Task: estimate the LDA result for HfVN2 (P4/mmm) (-2.4% uniaxial strain along [100]) (remark: not the ground state).
Answer: magnetic moment 0.03 μ_B/atom

Task: estimate the PBE result for monoclinic CoNiCuAl3 (Pm) (-2.25% biaxial strain in (010), no Poisson relaxation).
Answer: magnetic moment 0.09 μ_B/atom

Task: estimate the PBE result for tetragonal PtPdNi2 (P4mm).
Answer: magnetic moment 0.49 μ_B/atom

Task: estimate the PBE result for orthorhombic CaCo2Ga3 (Cmcm).
Answer: magnetic moment 0.00 μ_B/atom

Task: estimate the PBE result for tetragonal MnNiAgAl (P4mm).
Answer: magnetic moment 0.77 μ_B/atom

Q: What does LDA give for hexagonal MnNbS4 (P-6m2) (remark: not the ground state)?
A: The magnetic moment is 0.16 μ_B/atom.

Q: What does PBEsol give for MgNd (P4/mmm) (+1% biaxial strain in the (001) plane)?
A: The magnetic moment is 0.00 μ_B/atom.

Task: estimate the PBE result for tetragonal Ca2Fe6P5 (I4/mmm).
Answer: magnetic moment 0.13 μ_B/atom

Q: What does PBE give for Fe2CoAl (P4/mmm)?
A: The magnetic moment is 1.48 μ_B/atom.

Task: estimate the r²SCAN result for Li3Cr4O8 (R-3m).
Answer: magnetic moment 0.73 μ_B/atom

Task: estimate the PBEsol result for Fe2CoNi (P4/mmm).
Answer: magnetic moment 1.94 μ_B/atom

Q: What does LDA give for tetragonal RuNiPt2 (P4/mmm) (in the unit cell of RuNiCu2)?
A: The magnetic moment is 0.00 μ_B/atom.

Q: What does PBEsol give for orthorhombic Pb2FeNbO6 (Amm2)?
A: The magnetic moment is 0.43 μ_B/atom.

Q: What does r²SCAN give for rhombohedral Cr4PbO8 (R-3m)?
A: The magnetic moment is 0.77 μ_B/atom.

Task: estimate the PBE+U result for monoclinic NiSnNb2O8 (C2/m) (-1% (001) biaxial strain).
Answer: magnetic moment 0.17 μ_B/atom

Task: estimate the AM05 result for full-Heusler Co2ZrGa (Fm-3m).
Answer: magnetic moment 0.23 μ_B/atom